Calculated properties

Q: What does EAM (force field) give for Ti$_4$CoCu$_3$ (space group I4mm) (remark: without LO-TO splitting)?
A: The highest optical phonon frequency at Γ is 283 cm⁻¹.